[hybrid DFT (HSE06)] O_C + H near the 4H-SiC/SiO2 interface (polar faces), 4.2 Å into the 4H-SiC from interface 1, the Si face, (0001), of 4H-SiC against SiO2 (remark: one site in one model; this method missed its lab check): position of the +3/+1 charge transition level relative to the valence-band maximum of 4H-SiC = 0.16 eV, position of the +1/0 charge transition level relative to the valence-band maximum of 4H-SiC = 2.81 eV, position of the 0/-1 charge transition level relative to the valence-band maximum of 4H-SiC = 2.93 eV
[DFT (r2SCAN)] amorphous In-Ga oxide (In:Ga = 3:1), O atom (bonded to 4 In; 3.35 Å from the defect) at an O vacancy (charge +2; the missing O was bonded to 2 In and 1 Ga; nearest metals Ga at 2.1 Å, In at 2.5 Å, In at 2.7 Å, In at 3.1 Å and In at 3.2 Å) (remark: such values missed their lab check; a learned potential made the glass; the sign means little, as η is near 1): ¹⁷O quadrupole coupling constant (C_Q) = -1.14 MHz, ηQ = 0.91
[optB88-vdW//rev-vdW-DF2] TiBr4 adsorbed on Al-terminated γ-TiAl(110) precovered with 7.3 Br per nm², 1.37 nm² cell (remark: the same calculation in rev-vdW-DF2 missed its lab check on clean surfaces; the surface itself rearranges; an adsorbed state may be short-lived; the layer has a lower arrangement that the search missed; may include a further rebuilding of the surface; it binds differently on the clean surface): ΔΔE_ads vs. clean surface (positive = weaker binding) = 1.68 eV
[DFT (r2SCAN)] amorphous-phase InGaZnO4, O atom (bonded to 1 In, 1 Ga and 2 Zn; 3.23 Å from the defect) at an O vacancy with one H 2.6 Å away (charge -1; as H on metal; the missing O was bonded to 1 In, 1 Ga and 1 Zn; the metals nearest to the vacant site are In at 1.5 Å, Ga at 1.6 Å, Ga at 2.6 Å, Ga at 3.5 Å and Ga at 3.6 Å) (remark: such values missed their lab check; a learned potential made the glass; the structure isn't a minimum in HSE06; metals trap two of the electrons, and in HSE06 such forms are almost never as stable as charge +1): ¹⁷O quadrupole coupling constant (C_Q) = -2.38 MHz, ηQ = 0.88
[DD-PBE0 on HSE06 geometries] diamond-cubic germanium [Fd-3m, cubic], substitutional platinum atom, at the measured lattice, charge -1, spin 1/2, about Cs symmetry, nucleus: Ge with 4 Ge at 2.45 Å, 6.26 Å from the atom with the most spin, mean of 2 alike (remark: sensitive to the k-mesh; rough, as it's sensitive to the k-mesh; the isotropic part lacks core polarization): ⁷³Ge Fermi contact hyperfine interaction = -5.50 MHz, anisotropic ⁷³Ge hyperfine coupling constant b (A∥ = a + 2b) = -0.63 MHz
[r2SCAN + one-dimensional multiphonon theory with HSE06 coupling] wurtzite gallium nitride, substitutional cadmium on the gallium site next to the gallium vacancy, net spin 3 μB at charge -1 and 2 μB at charge -2 (remark: the spin is unsure; the pair isn't bound at some charges; the carrier moves to other atoms on the way, and a lower barrier may exist; such values missed their lab check badly, and real capture can be far faster): direct multiphonon-emission cross section for conduction-band electron capture at 300 K, q = -1 = 7.6e-24 cm²
[r2SCAN molecular dynamics] surface obtained by adding 10.2 Cl atoms per nm² to pristine Si(100) with tilted dimers in p(2×2) order, one impact of a neutral 25 eV Kr atom, incident along the normal, on a line that passes 1.55 Å from Cl 0.7 Å below the top and 1.81 Å from Cl 1.9 Å below the top, slab at 0 K, depths below the host's highest atom, negative above it (remark: one trajectory, not a mean): slab kinetic energy at 558.6 fs = 5.81 eV
[PBEsol on HSE06 geometries] theta-Al2O3 [C2/m], Mg on Al's site next to interstitial H, charge -1, spin 1/2, on the Al site with 6 O at a mean 1.93 Å, about C1 symmetry, nucleus: O with 3 Al at 1.76 to 1.82 Å, 2.52 Å from the atom with the most spin (remark: this charge is never the stable one): Fermi contact hyperfine coupling a_iso of ¹⁷O = -40.1 MHz, ¹⁷O dipolar hyperfine coupling T (A∥ = a_iso + 2T) = -6.87 MHz, quadrupolar coupling constant χ of oxygen-17 = 3.30 MHz, net unpaired spin inside the atomic Voronoi polyhedron = 0.044 electrons
[r2SCAN ΔSCF on r2SCAN+rVV10 geometries] OH-terminated anatase TiO2(001) (4.7 terminal OH nm⁻²), O atom (in C4H11O3Ti; bonded to C and Ti, and to Ti of the surface) of the adsorbed product of the step O-Ti(OEt)3* + H2O → O-Ti(OH)(OEt)2* + EtOH (earlier: Ti(OEt)4 monomer binds at O-H and loses OEt as EtOH), coverage 0.78 per nm² (remark: its lab check passed, but had no case like this; the real surface's full reconstruction is left out; the product may have lower forms): O 1s BE (vs. E_vac of the adsorbate-free surface, one-point calibration to experiment) = 537.00 eV, XPS chemical shift of O 1s from the substrate component = 1.34 eV, initial-state part of BE(O 1s) − BE(substrate O 1s) = 0.49 eV, final-state relaxation term in BE(O 1s) − BE(substrate O 1s) = 0.85 eV
[transition-state theory on rev-vdW-DF2//r2SCAN+rVV10] chlorine-passivated Si0.5Ge0.5(100)-2×1 surface with a single Cl bonded to every dimer atom, etch step (*Si)2GeCl2 → the surface without it + GeCl2(g) (GeCl2 leaving; once the site has reacted with 1 HCl), at the Ge that starts bonded to Cl at 2.17, Cl at 2.19, Si at 2.41 and Si at 2.43 Å, whose 2.43 Å bond breaks, whose 2.41 Å bond breaks, 1.22 nm² cell (remark: r2SCAN+rVV10 missed its lab check on barriers; includes the strain of a crowded layer; one random arrangement of the alloy; the products lie above the transition state): barrier-crossing rate constant at 25 °C, expressed as log10(k/s⁻¹) = -6.6, barrier-crossing rate constant at 250 °C, expressed as log10(k/s⁻¹) = 2.1, barrier-crossing rate constant at 600 °C, expressed as log10(k/s⁻¹) = 6.7
[DFT (PBEsol)] lone W adatom at a square-microfaceted A step on Zr(0001) (remark: the same calculation in r2SCAN+rVV10 missed its lab check on barriers; the adatom is metastable, as it's lower once it enters or rearranges the surface; it may sink or react before it hops; a lower route may have been missed): hop barrier on the terrace at the top of the step = 0.399 eV
[r2SCAN+rVV10//rev-vdW-DF2] surface reaction Ti(cyclo[CCHCHCHCHCH])(ads) → Ti(ads) + cyclo[CCHCHCHCHCH](ads) on Ti5Si3(0001) (Si/Ti termination) (remark: the same calculation in rev-vdW-DF2 missed its lab check; run without spin, with rev-vdW-DF2's change with spin added; the program warned about an electronic state; no saddle, and the path may rise further): activation energy along the proposed path, from the adsorbed reactant = 1.07 eV